DFT results

## CsAg2ScP2O8 (P-3m1)
SevenNet-l3i5 (machine-learned potential) results
formation enthalpy: -2.04 eV per atom

## NiCo2Sn2 (P-6m2)
GGA-PBEsol results
remark: not the ground state
formation enthalpy: -0.06 eV per atom

## HfTaMo2C4 (Cmmm)
HSE results
formation enthalpy: -0.35 eV per atom

## MgZn4S5 (R3m)
r²SCAN+rVV10 results
formation enthalpy: -1.15 eV per atom

## rhombohedral PbCd5S6 (lead cadmium sulfide) (#146)
GGA-PBEsol results
formation enthalpy: -0.57 eV per atom

## rhombohedral CdAlAsS (#160)
r²SCAN results
formation enthalpy: -0.75 eV per atom

## orthorhombic SrO2 (strontium oxide) (#71)
TPSS results
remark: doubtful: it includes the strain energy of another functional's geometry
formation enthalpy: -1.94 eV per atom
measured: SrO2 (I4/mmm): formation enthalpy -633.4 kJ/mol, or -2.188 eV/atom (298 K)

## Ta3W5 (I-4m2)
GGA-PBEsol results
formation enthalpy: -0.09 eV per atom

## tetragonal VCo3Ga4 intermetallic (#123)
HSE results
formation enthalpy: -0.11 eV per atom

## monoclinic InBr3 (indium bromide) (#12)
rVV10 results
formation enthalpy: -1.09 eV per atom
measured: formation enthalpy -97.2 kcal/mol (298 K)

## tetragonal CuNi2Co3 intermetallic (#123)
GGA-PBEsol results
formation enthalpy: 0.06 eV per atom

## Ca4Nb2S9 (P63/m)
r²SCAN results
formation enthalpy: -1.72 eV per atom

## orthorhombic YCu3Al2 intermetallic (#65)
r²SCAN results
formation enthalpy: -0.46 eV per atom

## tetragonal Ti3Zn2Ga intermetallic (#123)
DFT-LDA results
formation enthalpy: -0.34 eV per atom

## hexagonal InGaO3 (#194)
r²SCAN+D3(BJ) results
formation enthalpy: -2.04 eV per atom

## cubic Cu3Ge (copper germanide) (#221)
GGA-PBEsol results
formation enthalpy: -0.02 eV per atom

## trigonal ordered ZrS1.25Te0.75 (#156)
PET-OMat-S (machine-learned potential) results
remark: doubtful: it includes the strain energy of another functional's geometry
formation enthalpy: -1.28 eV per atom

## Ti2VMo9 (Immm)
r²SCAN results
formation enthalpy: -0.11 eV per atom

## cubic LiCa4Ga3N6 (lithium calcium gallium nitride) (#229)
GGA-PBEsol results
formation enthalpy: -0.40 eV per atom

## rhombohedral Mg2Zn3S4Se (#160)
PET-OMAD-S (machine-learned potential) results
formation enthalpy: -1.02 eV per atom

## rhombohedral Al2PbBr6 (aluminum lead bromide) (#146)
r²SCAN+D3(BJ) results
formation enthalpy: -1.24 eV per atom

## cubic HfFeIrZn intermetallic (#216)
MACE-MPA-0 (machine-learned potential) results
formation enthalpy: -0.39 eV per atom

## tetragonal HgZnSn2Sb4 (mercury zinc tin antimonide) (#82)
DFT-LDA results
formation enthalpy: 0.05 eV per atom

## Sr2AuGe (Amm2)
rev-vdW-DF2 results
formation enthalpy: -0.64 eV per atom

## tetragonal CaCuSn intermetallic (#129)
PET-OMat-S (machine-learned potential) results
formation enthalpy: -0.43 eV per atom

## IrPt2Zn (P4/mmm)
HSE results
formation enthalpy: -0.25 eV per atom

## rhombohedral YAuOS (#166)
SevenNet-l3i5 (machine-learned potential) results
formation enthalpy: -1.77 eV per atom

## monoclinic ZrSnPtS4Se2 (#8)
rev-vdW-DF2 results
formation enthalpy: -0.82 eV per atom

## AgLaY (Cmcm)
r²SCAN-L results
remark: doubtful: it includes the strain energy of another functional's geometry
formation enthalpy: -0.15 eV per atom

## tetragonal LiZn2GaS4 (lithium zinc gallium sulfide) (#121)
r²SCAN results
formation enthalpy: -1.09 eV per atom

## tetragonal WNi3In2 intermetallic (#123)
AM05 results
formation enthalpy: -0.01 eV per atom

## tetragonal Rb2Mg2PBi (#99)
PET-MAD-S 1.6 (machine-learned potential) results
formation enthalpy: -0.67 eV per atom